{"formula": "O vacancy near the interface of SiO2 on polar 4H-SiC surfaces", "case": "0.7 Å into the amorphous SiO2 from interface 2, the C face, (000-1), of 4H-SiC against SiO2", "xc": "HISS", "remark": "one site in one model; shallow levels aren't counted", "stable charge state q for all Fermi levels in the 4H-SiC gap [e]": 0.00}